[PBEsol ΔSCF on r2SCAN geometries] zircon-type HfSiO4, N_O–H_i center, charge 0, atom: Hf with 7 O at 2.09 to 2.31 Å, 1 N at 2.17 Å and 1 H at 2.40 Å, 2.2 Å from the defect (remark: such values missed their lab check, which had only other elements; the frozen core may make Hf's shifts 10 to 20% too large): Hf 4f binding energy shift with respect to the pristine bulk = -0.20 eV
[r2SCAN ΔSCF] monoclinic HfO2 (P21/c), N on O's site, charge -1, on the O site with 4 Hf at 2.14 to 2.25 Å, atom: Hf with 6 O at 2.06 to 2.26 Å and 1 N at 2.12 Å, 2.1 Å from the defect (remark: such values missed their lab check, which had only other elements; the frozen core may make Hf's shifts 10 to 20% too large): Hf 4f binding energy shift with respect to the pristine bulk = -0.63 eV, Hf 4f BE shift due to initial-state effects, relative to the perfect lattice = -0.52 eV, screening contribution to the Hf 4f binding-energy shift with respect to the pristine crystal = -0.11 eV
[r2SCAN ΔSCF] amorphous HfO2 between TiN(001) electrodes with 5.2 more O per nm², Hf atom (bonded to 7 O at 2.04 to 2.35 Å; 2.8 Å from the defect's centre; 3.5 Å into the amorphous HfO2 from the electrode's outer plane) at H on O's site (2.6 Å into the amorphous HfO2 from the electrode's outer plane) in a stack (remark: atoms' shifts narrowly missed their lab check; one small model of the interface; the stack has a lower, rebuilt form; atoms move off their sites; a final state screened by an electron from the metal, up to 1 eV under the poorly screened one; the frozen core made Hf's shifts 21% too large in test molecules): defect-induced shift in the Hf 4f binding energy of the same atom = -0.10 eV
[PBEsol ΔSCF on r2SCAN geometries] monoclinic ZrHfO4 (Pc), V_Zr–H_i center, polar orthorhombic phase, Hf and Zr in alternate (001) planes, charge -3, atom: Hf with 7 O at 1.99 to 2.29 Å, 3.4 Å from the defect (remark: such values missed their lab check, which had only other elements; the frozen core may make Hf's shifts 10 to 20% too large): Hf 4f binding energy shift with respect to the pristine bulk = -0.70 eV